First-principles data

When Ti on Al's site next to Y on Al's site in wurtzite AlN (P63mc) (charge 0, spin 1/2, about Cs symmetry, nucleus: Al with 4 N at 1.87 to 1.90 Å, 3.17 Å from the atom with the most spin, mean of 2 alike) is calculated with DD-PBE0 on HSE06 geometries (remark: the isotropic part lacks core polarization), the ²⁷Al isotropic hyperfine coupling constant is 14.2 MHz and the axial part b of the aluminum-27 hyperfine interaction (A∥ = A<sub>iso</sub> + 2b) is 1.16 MHz.